Q: What does r2SCAN+rVV10 give for LiAcBi (P-6m2)?
A: The max. atomic moment is 0.25 μ_B, the magnetisation μ0M is 0.12 T and the absolute value of the spin polarization at EF is 43 %.

Q: What does DFT (r2SCAN) give for orthorhombic Cr2Ge5Ti4 (Ibam)?
A: The max. atomic moment is 2.41 μ_B, the magnetisation μ0M is 0.00 T, the absolute value of the spin polarization at EF is 0.00 % and the energetic preference for ferromagnetism over the lowest-lying alternative ordering is -148 meV per magnetic atom.